First-principles data

LDA gives a (010) slab of TiSi [Cmmm] (thickness t = 8.4 Å) a calculated energy band gap of 0.00 eV. Measurements on bulk TiSi (Pnma) find a band gap of 0 eV (metallic, no gap).
PBEsol gives a neutral Sn vacancy (next to 3 Si and 1 Sn) in SiSn [R-3m] (32-atom cell) a calculated ε(lowest unoccupied) − ε(highest occupied) of 0.000 eV.
r2SCAN predicts that a (10-10) slab of AuInO2 [R-3m] (thickness t = 4.8 Å) has a mean NN distance of 2.024 Å, a slab thickness d between the centres of the outermost atoms of 3.953 Å and a minimum interatomic distance of 1.898 Å.
HSE06@PBE gives a neutral S-site vacancy (2-fold site) in NaS2 [I-42d] (supercell of 24 atoms) a calculated largest spacing between adjacent energy levels near the Fermi level of 2.430 eV and a calculated ε(lowest unoccupied) − ε(highest occupied) of 2.430 eV.
HSE06@PBE predicts that a neutral O-site vacancy (next to 3 Al) in In2GaAlO6 [P-6m2] (supercell of 30 atoms) has a calculated largest spacing between adjacent energy levels near the Fermi level of 1.879 eV and a calculated ε(lowest unoccupied) − ε(highest occupied) of 0.636 eV.
PBEsol predicts that a neutral Al-site vacancy (site 2 of 4) in Al4HfZrC5 [R3m] (supercell of 33 atoms) has a density of states within about 0.4 eV of the Fermi energy of 0.268 states/eV per atom.
PBEsol predicts that a (001) slab of MoFe2B4 [Immm] (thickness t = 6.3 Å) has an electron work function of 4.66 eV.
MACE-MPA-0 (machine-learned potential) predicts that Ta2WMo [C2/m] has a formation enthalpy of -0.09 eV per atom.
HSE06@PBE gives an atomically thin sheet of CdI2-type HfSe2 (N = 4 layers) a valence band maximum below the vacuum level of 5.88 eV.
r2SCAN predicts that Al2InGaTe3Se [Immm] has an average volume per atom of 25.2 Å³/atom.
RPBE+D3 gives La6GaAs [P4/mmm] a density of states within about 0.4 eV of the Fermi energy of 1.193 states/eV per atom.
PBEsol predicts that a (11-20) slab of Al3P2As [P3m1] (thickness t = 9.8 Å) has a valence band maximum below the vacuum level of 5.57 eV.